We ran r²SCAN on Zr_Mo in Mo3Al (space group No. 223) (remark: not checked against measurements) and found that its heat of solution of zirconium (references: bulk Zr and bulk Mo) is 0.26 eV.
When Zn_Ti in titanium diboride (TiB2) (space group No. 191) is calculated with optB86b-vdW on r²SCAN geometries (remark: not checked against measurements; may not be converged with the cell's size), the heat of solution of zinc (references: bulk Zn and bulk Ti) is 4.99 eV.
We ran optB86b-vdW on r²SCAN geometries on Re_Nb in niobium trialuminide (NbAl3) (space group No. 139) (remark: not checked against measurements) and found that its heat of solution of rhenium (references: bulk Re and bulk Nb) is 1.23 eV.
We ran r²SCAN on Fe_C in tungsten hemicarbide (W2C) (space group No. 162) (lowest of the nonequivalent sites, elemental-reference or zero-vacancy-energy bounds for the rich limits, equilibrium with other compounds disregarded) (remark: not checked against measurements) and found that its dissolution energy of Fe from bulk Fe (W-rich) is 3.81 eV and its dissolution energy of Fe from bulk Fe (C-rich) is 3.89 eV.